DFT results

When MgPbZn₂Se₄ (magnesium lead zinc selenide) in I4̄2m, no. 121 is calculated with M05-2X, the calculated smallest direct gap is 4.740 eV.